| formula | space group | system | method | remark | computed band gap [eV] |
|---|---|---|---|---|---|
| Sc₂S₂Te | Immm | - | HSE06 | - | 1.6 |
| Al₅PtNi₂ | I4/mmm | using the Fe₅PtNi₂ cell parameters | HSEsol | - | 0.0 |
| Sr₃RuSe₆ | R3̄c | - | AM05 | - | 0.0 |
| Cs₂LiVI₆ | P3̄m1 | - | PBEsol | - | 0.0 |
| FeNi₅ | P4/mmm | - | HSEsol | - | 0.0 |
| rock-salt scandium antimonide | - | - | r²SCAN-L | - | 0.0 |
| V₃IrGaTe₈ | R3m | - | HSE06 | - | 0.0 |
| In₄NPAs₂ | P3m1 | 2 GPa | r²SCAN+D3(BJ) | - | 0.0 |
| Lu4ZrAg5 | P4/mmm | +5.4% shear strain between [001] and [110] | HISS | - | 0.0 |
| Nb₄InAlC₂ | P6̄m2 | using the V₄InAlC₂ cell parameters | optB88-vdW | - | 0.0 |
| Ga2BN3 | Imm2 | at 2.5 GPa | DD-RSH-CAM | - | 4.7 |
| Ir₃Rh₃Pt₂Al₈ | Fmm2 | ordering with Fmm2 symmetry, 57% of pairs unlike | r²SCAN+SOC | - | 0.0 |
| VCrCl₄I₂ | C2/m | - | CAM-B3LYP | not the ground state | 4.7 |
| Al₄Si₃GeO₁₄ | R3̄m | - | GW (G0W0 from PBE) | - | 5.0 |
| Cs₂InF₅ | P4/mmm | +0.75% equibiaxial strain in (001) | RS-DDH | - | 9.8 |
| Sc₄CGa₂ | I4/mmm | using the Y₄CGa₂ cell parameters | r2SCAN | - | 0.0 |